Computed values

With r²SCAN, we obtain for a germanium dangling bond with two Si back-bonds and one Ge back-bond near the SiO2/Si0.5Ge0.5(001) interface, Si0.5Ge0.5 relaxed (0.5 Å into the Si0.5Ge0.5 from interface 2, total charge 0, reaction: Ge• + HCl → Ge-Cl + H) (remark: one path at one site in one model; the released atom ends up bonded, not free; not checked against measurements) an energy of the initial state relative to the neutral dangling bond alone and HCl in the gas of 0.57 eV and an energy of the final state relative to the neutral dangling bond alone and HCl in the gas of -0.13 eV.